DFT results

Compound	Case	Theory	Remark	Result
H2O2-mediated Zr–O bond scission in the ZrO2 model cluster ZrF3-OZr(OH)3 in water without cleavage of the etchant's O–O bond	3 further explicit waters, etchant at 1 mol/L, a path on which the metal first binds the new group	ωB97M-V/SMD//B3LYP-D4	this method missed its lab check; the change with temperature is unreliable; the metal has fewer neighbors than in many solids, so may react far more easily than its film; the metal may hold too few waters; ωB97M-V's barriers on metals are below measured ones; forms with a further bridge, which can be much lower, were left out	largest free energy barrier at 80 °C measured from the reactants or any preceding minimum 45.4 kJ/mol; common logarithm of the transition-state theory (TST) rate per bond per second in 1 molar etchant at 80 °C 6.1
the aqueous cleavage of the Ga-P bond of GaCl2(H2O)-PH2 (a cluster model of GaP) by HBr	3 further explicit waters, etchant at 1 mol/L, its parts already together, a path on which the metal first binds the new group	ωB97M-V/SMD//B3LYP-D4	this method missed its lab check; the change with temperature is unreliable; the metal has fewer neighbors than in many solids, so may react far more easily than its film; the metal may hold too few waters; ωB97M-V's barriers on metals are below measured ones	largest free energy barrier at 80 °C measured from the reactants or any preceding minimum 53.1 kJ/mol; log10 of the per-bond transition state theory rate in s⁻¹ at 80 °C with 1 M preformed etchant complex 5.0
Ge–O scission in SiGe oxide by Cl⁻(aq) (cluster model: Ge(OH)3-OSiH3)	3 further explicit waters, etchant at 1 mol/L, associative path	ωB97M-V/SMD//B3LYP-D4	this method missed its lab check; the change with temperature is unreliable	largest free energy barrier at 80 °C measured from the reactants or any preceding minimum 91.3 kJ/mol; common logarithm of the transition-state theory (TST) rate per bond per second in 1 molar etchant at 80 °C -0.6
aqueous cleavage of the Sn-O bond of Sn(CH3)(OH)2-OSn(OH)2CH3 (a cluster model of a tin-oxo resist) by HO2⁻ (keeping its O-O bond)	3 further explicit waters, etchant at 1 mol/L, a path on which the metal first binds the new group	ωB97M-V/SMD//B3LYP-D4	this method missed its lab check; the change with temperature is unreliable; rough, as its top isn't a saddle; the metal has fewer neighbors than in many solids, so may react far more easily than its film; the metal may hold too few waters; ωB97M-V's barriers on metals are below measured ones; forms with a further bridge, which can be much lower, were left out	largest free energy barrier at 80 °C measured from the reactants or any preceding minimum 37.3 kJ/mol; common logarithm of the transition-state theory (TST) rate per bond per second in 1 molar etchant at 80 °C 7.4